First-principles data

Calculations on monoclinic AgPd$_7$ (C2/m, #12) with r²SCAN yield a mass density of 11.64 g/cc, a mean nearest-neighbour distance of 2.755 Å, a lattice parameter a of 18.88 Å, a unit-cell parameter b of 2.755 Å, a lattice parameter c of 4.826 Å and a conventional unit-cell parameter β of 104.3 °. With GGA-PBEsol, we obtain for rhombohedral Mn$_4$CoTe$_6$ (R$\bar{3}$, #148) a mass density of 7.790 g/cc, a mean nearest-neighbour distance of 2.608 Å, a lattice parameter a of 6.839 Å, a lattice parameter c of 16.49 Å, a mean interatomic distance between cobalt and its 7 nearest neighbouring atoms of 2.632 Å and a mean interatomic distance between manganese and its 7 nearest neighbouring atoms of 2.669 Å. With GGA-PBEsol, we obtain for cubic Hf$_4$Ir$_4$Co$_4$Zn$_3$In (P$\bar{4}$3m, #215) a mass density of 14.40 g/cc, a mean nearest-neighbour distance of 2.647 Å, a lattice parameter a of 6.162 Å, a mean interatomic distance between indium and its 8 nearest neighbouring atoms of 2.710 Å and a mean interatomic distance between zinc and its 8 nearest neighbouring atoms of 2.655 Å. Calculations on monoclinic Mg$_6$TlIn$_3$Ga$_6$ (C2, #5) with GGA-PBEsol yield a mass density of 5.636 g/cc, a mean nearest-neighbour distance of 2.953 Å, a lattice parameter a of 6.052 Å, a unit-cell parameter b of 17.88 Å, a lattice parameter c of 6.068 Å and a conventional unit-cell parameter β of 92.31 °. Calculations on orthorhombic Zr$_7$TaCo$_2$Ni$_2$ (Cmm2, #35) with r²SCAN yield a mass density of 8.196 g/cc, a mean nearest-neighbour distance of 2.668 Å, a lattice parameter a of 5.295 Å, a unit-cell parameter b of 8.894 Å, a lattice parameter c of 9.076 Å and a mean interatomic distance between tantalum and its 15 nearest neighbouring atoms of 3.090 Å. Calculations on orthorhombic TiPt$_5$Au$_3$ (Imm2, #44) with r²SCAN yield a mass density of 18.73 g/cc, a mean nearest-neighbour distance of 2.745 Å, a lattice parameter a of 3.944 Å, a unit-cell parameter b of 8.528 Å, a lattice parameter c of 8.506 Å and a mean interatomic distance between platinum and its 12 nearest neighbouring atoms of 2.827 Å. Calculations on AlV3O6 (Cm) with r²SCAN yield a mass density of 4.618 g/cc, a mean nearest-neighbour distance of 1.904 Å, a lattice parameter a of 10.98 Å, a unit-cell parameter b of 2.888 Å, a lattice parameter c of 6.497 Å and a conventional unit-cell parameter β of 105.7 °. Calculations on orthorhombic Al$_5$N$_2$AsSb$_2$ (Imm2, #44) with r²SCAN yield a mass density of 4.610 g/cc, a mean nearest-neighbour distance of 2.180 Å, a lattice parameter a of 3.216 Å, a unit-cell parameter b of 21.61 Å, a lattice parameter c of 4.989 Å and a mean interatomic distance between nitrogen and its 4 nearest neighbouring atoms of 1.925 Å. Calculations on Ni8Pd2Al5Ga (I4/mmm) with r²SCAN yield a mass density of 7.694 g/cc, a mean nearest-neighbour distance of 2.475 Å, a lattice parameter a of 5.420 Å, a lattice parameter c of 13.03 Å, a mean interatomic distance between aluminum and its 12 nearest neighbouring atoms of 2.571 Å and a mean interatomic distance between gallium and its 12 nearest neighbouring atoms of 2.527 Å. Calculations on Cs2BaHg2S4 (C2/m) with r²SCAN yield a mass density of 5.287 g/cc, a mean nearest-neighbour distance of 2.845 Å, a lattice parameter a of 16.90 Å, a unit-cell parameter b of 4.417 Å, a lattice parameter c of 8.372 Å and a conventional unit-cell parameter β of 110.4 °. Calculations on monoclinic Ca$_2$LaYGa$_4$SiGe$_3$ (Cm, #8) with r²SCAN yield a mass density of 5.138 g/cc, a mean nearest-neighbour distance of 2.659 Å, a lattice parameter a of 19.62 Å, a unit-cell parameter b of 4.127 Å, a lattice parameter c of 7.127 Å and a conventional unit-cell parameter β of 111.1 °. With r²SCAN, we obtain for tetragonal FeRuCo$_4$Ga$_8$ (P4/mmm, #123) (remark: doubtful) a mass density of 8.374 g/cc, a mean nearest-neighbour distance of 2.464 Å, a lattice parameter a of 5.714 Å, a lattice parameter c of 5.772 Å, a mean interatomic distance between iron and its 8 nearest neighbouring atoms of 2.450 Å and a mean interatomic distance between ruthenium and its 8 nearest neighbouring atoms of 2.516 Å. Calculations on Sr4PbO6 (R-3c) with r²SCAN yield a mass density of 6.115 g/cc, a mean nearest-neighbour distance of 2.328 Å, a lattice parameter a of 10.05 Å, a lattice parameter c of 12.17 Å and a mean interatomic distance between lead and its 6 nearest neighbouring atoms of 2.204 Å. With HSE, we obtain for AlGa2Si3P3 (Cm) a mass density of 3.113 g/cc, a mean nearest-neighbour distance of 2.330 Å, a lattice parameter a of 6.668 Å, a unit-cell parameter b of 11.55 Å, a lattice parameter c of 9.774 Å and a conventional unit-cell parameter β of 103.2 °. With r2SCAN+D3(BJ), we obtain for SnGe3S4Se2Te2 (Cm) a mass density of 4.920 g/cc, a mean nearest-neighbour distance of 2.406 Å, a lattice parameter a of 12.41 Å, a unit-cell parameter b of 6.874 Å, a lattice parameter c of 9.179 Å and a conventional unit-cell parameter β of 130.8 °. With HSE, we obtain for monoclinic Ag$_4$SiGeTe$_6$ (Cm, #8) a mass density of 5.782 g/cc, a mean nearest-neighbour distance of 2.617 Å, a lattice parameter a of 7.734 Å, a unit-cell parameter b of 13.30 Å, a lattice parameter c of 7.247 Å and a conventional unit-cell parameter β of 90.22 °. With HSE, we obtain for monoclinic CdHg$_3$Ge$_2$Te$_8$ (C2, #5) a mass density of 6.309 g/cc, a mean nearest-neighbour distance of 2.666 Å, a lattice parameter a of 9.208 Å, a unit-cell parameter b of 11.67 Å, a lattice parameter c of 9.211 Å and a conventional unit-cell parameter β of 89.99 °. With r²SCAN, we obtain for monoclinic Zr$_4$MoW$_3$Si$_4$ (C2/m, #12) a mass density of 9.011 g/cc, a mean nearest-neighbour distance of 2.689 Å, a lattice parameter a of 5.389 Å, a unit-cell parameter b of 14.29 Å, a lattice parameter c of 5.385 Å and a conventional unit-cell parameter β of 91.50 °. Calculations on monoclinic MnAg$_4$Au$_4$Cu$_2$ (Cm, #8) with GGA-PBEsol yield a mass density of 13.52 g/cc, a mean nearest-neighbour distance of 2.721 Å, a lattice parameter a of 14.19 Å, a unit-cell parameter b of 4.008 Å, a lattice parameter c of 6.330 Å and a conventional unit-cell parameter β of 106.9 °. With r²SCAN, we obtain for monoclinic PdPtCu$_2$O$_4$ (P2/m, #10) a mass density of 9.231 g/cc, a mean nearest-neighbour distance of 1.957 Å, a mean interatomic distance between platinum and its 2 nearest neighbouring atoms of 1.928 Å and a mean interatomic distance between palladium and its 2 nearest neighbouring atoms of 1.973 Å. With r²SCAN, we obtain for Ag6SbAsO8 (P23) a mass density of 6.731 g/cc, a mean nearest-neighbour distance of 2.009 Å, a lattice parameter a of 6.213 Å and a mean interatomic distance between arsenic and its 4 nearest neighbouring atoms of 1.715 Å. Calculations on monoclinic ordered La$_2$Te$_{2.75}$S$_{0.25}$ (C2, #5) with HSE yield a mass density of 5.216 g/cc, a mean nearest-neighbour distance of 3.128 Å, a lattice parameter a of 12.69 Å, a unit-cell parameter b of 9.324 Å, a lattice parameter c of 15.09 Å and a conventional unit-cell parameter β of 114.7 °. Calculations on tetragonal Ga$_4$Fe$_4$N (I4/mmm, #139) with GGA-PBEsol yield a mass density of 8.110 g/cc, a mean nearest-neighbour distance of 2.094 Å, a lattice parameter a of 5.872 Å, a lattice parameter c of 6.133 Å, a mean shortest distance from Fe to any other atom of 2.140 Å and a mean shortest distance from Ga to any other atom of 2.148 Å. Calculations on tetragonal B$_4$Si$_4$Ge$_4$AsP$_3$ (P$\bar{4}$, #81) with r²SCAN yield a mass density of 3.929 g/cc, a mean nearest-neighbour distance of 2.119 Å, a lattice parameter a of 5.076 Å, a lattice parameter c of 10.07 Å, a mean interatomic distance between arsenic and its 4 nearest neighbouring atoms of 2.373 Å and a mean interatomic distance between phosphorus and its 4 nearest neighbouring atoms of 2.347 Å. Calculations on monoclinic MgZnBiSbN$_4$ (Pc, #7) with HSE yield a mass density of 6.699 g/cc, a mean nearest-neighbour distance of 2.043 Å, a lattice parameter a of 5.461 Å, a unit-cell parameter b of 5.764 Å, a lattice parameter c of 9.274 Å and a conventional unit-cell parameter β of 126.0 °. With GGA-PBEsol, we obtain for Fe4PdNi7 (Cmmm) a mass density of 9.278 g/cc, a mean nearest-neighbour distance of 2.461 Å, a lattice parameter a of 4.994 Å, a unit-cell parameter b of 15.09 Å, a lattice parameter c of 3.517 Å and a mean interatomic distance between iron and its 12 nearest neighbouring atoms of 2.492 Å. With r²SCAN, we obtain for orthorhombic Co$_5$NiPt$_2$ (Amm2, #38) a mass density of 12.75 g/cc, a mean nearest-neighbour distance of 2.477 Å, a mean interatomic distance between platinum and its 12 nearest neighbouring atoms of 2.611 Å and a mean interatomic distance between nickel and its 12 nearest neighbouring atoms of 2.541 Å. Calculations on Sc2PtRh7In6 (Pm) with r²SCAN yield a mass density of 10.62 g/cc, a mean nearest-neighbour distance of 2.744 Å, a mean interatomic distance between rhodium and its 8 nearest neighbouring atoms of 2.781 Å and a mean interatomic distance between platinum and its 8 nearest neighbouring atoms of 2.823 Å. With GGA-PBEsol, we obtain for rhombohedral Fe$_2$S$_3$ (iron sesquisulfide) (R$\bar{3}$c, #167) a mass density of 5.252 g/cc, a mean nearest-neighbour distance of 2.211 Å, a lattice parameter a of 5.763 Å, a lattice parameter c of 13.71 Å and a mean interatomic distance between sulfur and its 4 nearest neighbouring atoms of 2.222 Å. Experimentally, Fe2S3 (phase not stated) has a density of 4.3 g/cm³ (293 K). Calculations on tetragonal Y$_4$SnSiS$_2$ (I$\bar{4}$m2, #119) with r²SCAN yield a mass density of 4.770 g/cc, a mean nearest-neighbour distance of 2.862 Å, a lattice parameter a of 5.831 Å, a lattice parameter c of 11.60 Å, a mean interatomic distance between silicon and its 6 nearest neighbouring atoms of 2.908 Å and a mean interatomic distance between tin and its 6 nearest neighbouring atoms of 2.944 Å. With HSE, we obtain for monoclinic Na$_4$LiSbO$_5$ (Cm, #8) a mass density of 3.559 g/cc, a mean nearest-neighbour distance of 2.063 Å, a lattice parameter a of 10.69 Å, a unit-cell parameter b of 4.266 Å, a lattice parameter c of 6.427 Å and a conventional unit-cell parameter β of 106.9 °. Calculations on trigonal Ba$_2$Ag$_6$In (P$\bar{3}$m1, #164) with r²SCAN yield a mass density of 7.661 g/cc, a mean nearest-neighbour distance of 2.986 Å, a lattice parameter a of 6.408 Å, a lattice parameter c of 6.320 Å and a mean interatomic distance between barium and its 18 nearest neighbouring atoms of 3.667 Å.